Calculations on Ba2CuTe3 in P-6 with r²SCAN yield a N(E) within ~0.2 eV of EF of 0.960 states/eV per atom.